Calculated properties

| Crystal | Case | Theory | Remark | Passivation reaction energy (negative if exothermic) exchanging atoms with graphite and H2 molecules (Fermi level at mid-gap of 4H-SiC) [eV] | Passivation energy ΔE_pass with CH₄ as precursor and 1/2 H₂ as by-product (negative = exothermic), EF at midgap of 4H-SiC [eV] |
|---|---|---|---|---|---|
| a Si dangling bond (backed by three C) with added CH3 near the interface of SiO2 on the polar faces of 4H-SiC | 0.8 Å into the 4H-SiC from interface 1, the Si face, (0001), of 4H-SiC against SiO2 | DFT-r2SCAN | one site in one model; the site was built around H, so may be tight; a lower structure may be missing; its depth differs with its charge; not checked against measurements | -0.47 | 0.77 |